CaMg<sub>3</sub>O<sub>8</sub> (space group R-3) by DFT-PBEsol => ΔH<sub>f</sub> -1.86 eV/atom
Ag2CdGeS4 (space group I-4) by r²SCAN+D3(BJ) (remark: doubtful: it includes the strain energy of another functional's geometry) => ΔH<sub>f</sub> -0.47 eV/atom
Sn<sub>3</sub>Ge<sub>2</sub>Si (space group Cm) by DFT (r2SCAN) => ΔH<sub>f</sub> 0.06 eV/atom
TaNbP<sub>4</sub> (space group P-1) by SCAN+rVV10 (remark: doubtful: it includes the strain energy of another functional's geometry) => ΔH<sub>f</sub> -0.74 eV/atom